Calculated properties

crystal & symmetry & case & functional & result \\
\hline
CsScTe$_2$ & #194 & - & DD-r2SCANH & calculated E$_g$ 1.85 eV \\
9R-BaRuO3 & R-3m & -3.6% uniaxial strain along [11-20] & HSE06 & E$_{strained}$ − E$_{unstrained}$ 8.262 meV per atom; uniaxial stress σ (positive in tension) -5.165 GPa \\
Sc$_3$MgGa$_2$ & #123 & - & HSE06 & volume 20.0 Å³/atom \\
C38-type MnAlGe & - & at 10 GPa & r²SCAN & ΔV/V$_0$ -7.151 % \\
Ba$_2$AgAuSb$_2$ & #7 & +1% axial strain in the [100] direction & PBEsol & E$_{strained}$ − E$_{unstrained}$ 0.518 meV per atom; uniaxial stress σ (positive in tension) 0.540 GPa \\
tetragonal TbRu2B2 & I4/mmm & -1.5% [110] uniaxial strain & PET-OMat-S (machine-learned potential) & volume 14.7 Å³/atom \\
Rb2TeO4 & I4/mmm & - & LDA & reciprocal of the direction-averaged inverse hole effective mass 2.265 m_e \\
Mg$_4$ZnS$_2$Se$_3$ & #44 & (001) biaxial strain, ε = -1.5% & PET-MAD-S 1.6 (machine-learned potential) & volume 23.9 Å³/atom \\
Se4O9 & R-3 & - & MACE-MPA-0+D3(BJ) (machine-learned potential) & volume 13.3 Å³/atom \\
ordered Mg$_{0.75}$Zn$_{0.25}$Se & #215 & - & HSE06 & calculated E$_g$ 3.23 eV \\
ZnAl2GeO6 & R3 & on the lattice of ZnAl2SnO6 & PBEsol & lowest optical phonon frequency at Γ (imaginary shown as negative) 102.0 cm-1; relative permittivity ε$_r$ (electronic contribution, averaged over directions) 4.030; polarization-averaged long-wavelength refractive index 2.007; double refraction (n$_e$ − n$_o$) -0.045 \\
CoCu$_8$ & #139 & - & PET-OMat-S (machine-learned potential) & volume 11.7 Å³/atom \\